alpha-cristobalite SiO$_{2}$ (101) surface carrying 4.9 × 10¹⁴ single silanols/cm², band of the bend of OH bonded to Si (mixed with the Si-O stretch of OH bonded to Si; motion of the slab's own bonds; the 2nd highest in wavenumber of 3 such; one mode per cell) at the reacting site after the step Ge-O-H* + HfCl4 → Ge-O-HfCl3* + HCl (earlier: GeCl4 binds at O-H and loses Cl as HCl, then H2O replaces the grafted group's Cl with OH, releasing HCl (three times)), supercell cross-section 1.6 nm²
functional: r2SCAN+rVV10
remark: the product may have lower forms
weight of the assigned motion in the band: 40 %